Simulation summary

| compound | symmetry | system | theory | remark | result |
|---|---|---|---|---|---|
| monoclinic HfO2 | P21/c | Ca on Hf's site next to S on O's site, charge +1, spin 1/2, on the O site with 3 Hf at a mean 2.08 Å, about C1 symmetry, nucleus: S with 1 O at 1.64 Å, 2 Hf at 2.50 to 2.60 Å and 1 Ca at 2.68 Å, part of the defect and with the most spin | HSE06 | this charge is never the stable one; the isotropic part lacks core polarization | isotropic ³³S hyperfine constant 178 MHz; b(³³S) [A∥ = a + 2b] 52.2 MHz |
| monoclinic (P21/c) ZrO₂ with Al on 6.25% of cation sites and Cl on 3.12% of anion sites | - | zero stress, one Zr₃₀Al₂O₆₂Cl₂ special quasirandom structure (SQS) | HSE06 | not checked against measurements | calculated Eg (counting any defect levels) 5.41 eV |
| unsupported (1̄11) nanosheet comprising 6 cationic layers of m-ZrO₂ (P21/c) | - | clean surfaces, 2 Dy substituting for Zr and 1 O vacancy per 44 Å² cell, dopants in the subsurface (second) cation layer | PBEsol on r²SCAN+rVV10 geometries | the same calculation in r2SCAN+rVV10 missed its lab check; includes a move of the O vacancy to the surface | E_seg of Dy from mid-film, negative = favorable -0.514 eV per Dy |
| near-interfacial nitrogen vacancy in the Si₃N₄/Si(111) system | - | site in the amorphous Si₃N₄ film, 0.8 Å off interface 1, CN = 3 (Si) | r²SCAN | one site in one model; a metastable level in HSE06; the same calculation in HSE06 missed its lab check | thermodynamic charge-state transition energy (0/-1) from the top of the silicon valence band 0.75 eV |
| wurtzite GaN | P6₃mc | complex of As substituting for N and Li substituting for Ga (As(N)–Li(Ga)), charge -1, spin 1/2, about C3v symmetry, nucleus: As with 3 Ga at 2.30 Å and 1 Li at 2.39 Å, part of the defect and with the most spin | DD-PBE0 on HSE06 geometries | - | arsenic-75 quadrupolar coupling constant CQ 182 MHz; net unpaired spin inside the atomic Voronoi polyhedron 0.453 electrons |
| exchange reaction ReF₆(g) + SiH(CH₃)₃(g) → ReHF₅(g) + SiF(CH₃)₃(g) | - | - | PW6B95-D3(BJ)//ωB97X-D3(BJ) | not checked against measurements; part of the path wasn't followed, so the barrier may be higher; strong spin-orbit coupling is left out | enthalpic barrier at 298 K from infinitely separated reactants along the doublet reaction path 27.6 kJ/mol |
| Ag at the Σ9 (114)[1-10] symmetric tilt grain boundary in fcc Rh | - | substituting for Rh 1.1 Å from the boundary plane, one solute atom per 1.23 nm² | r²SCAN | this method missed its lab check | ΔE_seg (bulk Rh substitutional reference, negative = exothermic segregation) -0.24 eV |
| indium gallium oxide (amorphous, 3 In per 1 Ga) | - | Ga atom (bonded to 5 O at 1.88 to 2.03 Å), defect-free, melt-quenched sample 7 | HSE06 on r²SCAN geometries | such values missed their lab check; a learned potential made the glass | ⁷¹Ga QCC (C_Q) -21.1 MHz |
| RhF₆* → RhF₅* + F* (MnP-type RhSi(011), b < a < c, Si-terminated, precovered with 12.6 Si nm⁻²) | - | cell cross-section 1.58 nm^2 | harmonic transition-state theory on RPBE//rev-vdW-DF2 | the surface itself rearranges; the layer rearranges into a higher form than its reference, and a lower one may exist; the search may have missed a lower arrangement of the layer; no saddle was found on the path; may be too fast, as any rise to the separated fragments isn't counted; further bonds break past the saddle | log10 of the reactive sticking coefficient at 300 °C 0.0 |
| gallium zinc oxide (amorphous, 1 Ga per 2 Zn) | - | O atom (bonded to 2 Ga and 2 Zn; 2.65 Å from the defect) at an O vacancy with one H 2.1 Å away (charge +1; as H on metal; the missing O was bonded to 3 Ga; the metals nearest to the vacant site are Ga at 1.9 Å, Ga at 2.2 Å, Ga at 2.4 Å, Zn at 2.6 Å and Zn at 2.7 Å) | r²SCAN | such values missed their lab check; a learned potential made the glass | C_Q(¹⁷O) -2.29 MHz; quadrupolar asymmetry 0.52 |
| substitutional Re on the Ta site in amorphous Ta₄₀W₃₅Si₂₅ | - | mean of the per-site values | r²SCAN | not checked against measurements; a learned potential made the glass; only 2 sites gave a value; sites were chosen for an easy hop of the host's atom | binding energy to a neighboring Ta vacancy (positive = attractive) -0.26 eV; jump barrier into an adjacent tantalum vacancy 1.25 eV; Ea(vacancy hop) − Ea(Ta self-hop), from barrier difference minus vacancy binding 0.57 eV |
| interstitial H in amorphous In-Ga-Zn oxide (In:Ga:Zn = 5:1:6) | - | 162-atom sample no. 6, Fermi level at the conduction band minimum, against ½H2 | HSE06 | a learned potential made the glass; not checked against measurements | lowest defect formation energy over all sites, charge state +1 -1.05 eV |
| Co at the Σ5 CSL twist boundary on the (001) plane of fcc Cu | - | substitutional solute on the Cu site, 3.13 atoms nm⁻² | PBEsol + Landauer transport | the same calculation in r2SCAN missed its lab check on pure metals' clean boundaries; the functionals differ widely on the added resistance; what a magnetic solute adds depends strongly on the functional; may not be converged | impurity-induced excess boundary resistance (resistance × area) 0.21 fΩ m²; specific resistance (resistance × area) 0.370 fΩ m²; mean probability of electron backscattering at the interface 29.1 %; Landauer conductance per unit cross-sectional area 0.7870 ×10¹⁵ S/m² |
| Mo₃Si | Pm3̄n | cadmium impurity atoms dissolved, rich limits from the elemental reference phases or the onset of spontaneous vacancy formation, neglecting secondary compound phases | RPBE on r²SCAN geometries | the same calculation in r2SCAN missed its lab check; this route is in doubt | Mo-rich equilibrium activation enthalpy of diffusion via V_Mo, with its most stable site as the zero of energy 5.65 eV; Q (V_Mo mechanism, equilibrium, Si-rich, from the most stable site) 3.61 eV |
| amorphous In-Ga oxide (In:Ga = 1:5) | - | In atom (bonded to 6 O; 3.63 Å from the defect) at interstitial H (charge -1; as H on metal; nearest metals Ga at 1.6 Å, Ga at 2.3 Å, Ga at 2.4 Å, Ga at 2.8 Å and Ga at 3.0 Å) | LAK on r²SCAN geometries | such values missed their lab check, which had only other elements; a learned potential made the glass; usually not the lowest form at this charge; the sign means little, as η is near 1 | indium-115 quadrupolar coupling C_Q 156 MHz |
| NF₃ adsorbed on the clean MgO(100) surface | - | intact molecule, surface coverage 0.71 nm^-2 | RPBE-D3//r²SCAN+rVV10 | not checked against measurements; at best metastable, as a reacted form is lower in r2SCAN+rVV10 | energy of adsorption, negative when adsorption is favorable -0.19 eV |